DFT results

- InGaZnO4 (P2/m, #10), In_i, Ga and Zn ordered in rows, charge +3, on the In site with 6 O at 2.17 to 2.23 Å, atom: O with 2 Ga at 1.90 to 1.91 Å, 1 In at 2.05 Å and 1 Zn at 2.45 Å, 2.0 Å from the defect: HSE06 ΔSCF on r2SCAN geometries (remark: such values missed their lab check) O 1s XPS chemical shift vs. the equivalent site in the defect-free crystal 1.15 eV, O 1s binding energy minus its site-averaged value in the defect-free lattice 1.42 eV